First-principles data

Compound; Symmetry; Functional; Remark; E_f [eV/atom]; experimental value
Ga3AsSb2; Cmc21; r2SCAN; -; -0.28; -
Ag2Se; P212121; PBE; -; -0.07; formation enthalpy = -9 kcal/mol (298 K)
orthorhombic Cd3ZnTe2Se2; Cmm2; PBEsol; -; -0.41; -
tetragonal AlIn2GaAs4; P-42m; PET-OMAD-S+D3(BJ) (machine-learned potential); -; -0.20; -
rhombohedral HgZrS3; R-3c; PET-MAD-S 1.6 (machine-learned potential); -; -1.11; -
orthorhombic CdHgSTe; Pmm2; PW91; -; -0.37; -
ferroelectric lithium niobate; -; PBE; doubtful: it includes the strain energy of another functional's geometry; -2.48; formation enthalpy = -1338 kJ/mol
orthorhombic InGaTeSe; Ima2; PBEsol; -; -0.36; -
rhombohedral Mg2TiGeO6; R3; SevenNet-0 (machine-learned potential); -; -2.56; -
tetragonal LaOH; P4/nmm; LDA; doubtful: it includes the strain energy of another functional's geometry; -2.36; -
hexagonal SiAs2O7; P63/m; PBEsol; -; -1.44; -
rhombohedral ScInN2; R-3m; PET-MAD-S 1.6 (machine-learned potential); -; -1.08; -